Crystal; Symmetry; Case; Method; Remark; Conduction-band effective mass [m_e]; experiment
SnGeBi4Se8; -; two-dimensional crystal; GGA-PBEsol; -; 0.11; -
ordered Mg0.25Zn0.75O; P3m1, #156; ε_biax = +3% in the (0001) plane, all other strains zero; GGA-PBE; -; 0.19; -
CaCl2; -; two-dimensional crystal, -3% in-plane uniaxial strain perpendicular to the shortest lattice vector; LDA; -; 0.88; -
BiSbS3; -; two-dimensional crystal, in-plane ε_xx = ε_yy = +1.5%; PBEsol+D3(BJ); -; 0.15; -
Al2Ga2ScN5; R3m, #160; P = 10 GPa; SCAN; -; 1.52; -
GaAl2In3Se4Te2; -; two-dimensional crystal; PBE+D4; -; 0.21; -
wurtzite GaP; P63mc, #186; -; GGA-PBE; -; 0.18; GaP (zincblende, F-43m): electron mass 0.35 m_e (X minimum)
CaI2; Pnnm, #58; -; r²SCAN; -; 0.64; -
ZrNa4CO6; C2, #5; +3% (010) biaxial strain; LDA; -; 0.57; -
ordered Ge0.25Si0.75O2; Immm, #71; -; WC; -; 0.42; -
AlScIn2O6; Cm, #8; -1% strain applied along the [100] axis; GGA-PBE; -; 0.30; -
SnMgO2; P4mm, #99; -; LDA; -; 0.51; -
In3GaSe3S; P3m1; -1% biaxial strain in the (0001) plane; PBE+D3(BJ); -; 0.10; -
Zn2SrBaO2S2; Amm2, #38; -; r²SCAN+rVV10; -; 0.43; -
B2Al2N3P; Pm, #6; -; MS2; doubtful; 0.46; -
MoWS2Se2; Cm, #8; ε_biax = +1.5% in the (100) plane, all other strains zero; PBE+D3(BJ); doubtful; 0.75; -